compound	space group	functional	result
monoclinic Bi5Ti2O12	C2/m, monoclinic	HSE	largest unsigned sphere-projected magnetic moment among oxygen sites 0.16 μ_B; largest unsigned sphere-projected magnetic moment among bismuth sites 0.10 μ_B
hexagonal Hf4CuInC2	P-6m2, hexagonal	r²SCAN	5p-projected electron count per In site in the occupied bands 2.3; occupied In 5p band centre relative to EF -2.67 eV; 2p-projected electron count per C site in the occupied bands 3.3; occupied C 2p band centre relative to EF -3.61 eV